Calculated properties

Formula; Symmetry; System; Functional; Remark; Result
orthorhombic intermetallic Zr₂TiRh₃; #71; neutral Rh interstitial (Rhᵢ), supercell of 36 atoms; r2SCAN meta-GGA; -; maximum host-atom displacement Δr_max 0.520 Å
Sc2IrAl; Fm-3m; neutral Al vacancy, 32-atom cell; r2SCAN meta-GGA; -; DOS within ~0.4 eV of EF 0.416 states/eV per atom
SrCuMnSe3; P21/m; neutral Se vacancy (next to 3 Mn), 24-atom cell; HSE06 hybrid DFT; -; "total magnetic moment per cell 18 Bohr magnetons; maximum atom-resolved spin moment 4.443 Bohr magnetons"
rhombohedral Al₂B₂P₃Sb (112̄0); #160; 7.3-Å-thick slab; DFT (PBEsol); -; E_vac − E_CBM 4.55 eV
trigonal intermetallic CoAuCu₄Sn₆ (101̄0); #164; 7.1-Å-thick slab; DFT (PBEsol); -; "average distance from each atom to its closest neighbor 2.558 Å; slab thickness between the outermost nuclei 6.029 Å; shortest nearest-neighbor distance 2.489 Å"
monoclinic iron tantalum sulfide (FeTa₂S₆); #12; -; HSE06 hybrid DFT; -; "DOS within ~0.4 eV of EF 0.057 states/eV per atom; spin polarization near the Fermi level 19.09 %; maximum atom-resolved spin moment 2.531 Bohr magnetons"
monoclinic intermetallic IrCo₇Ni₂ (110); #12; 9.8-Å-thick slab; HISS; doubtful; WF 4.19 eV
monoclinic Si₄CSnGe₂; #8; -; r2SCAN meta-GGA; -; bulk modulus B 88 GPa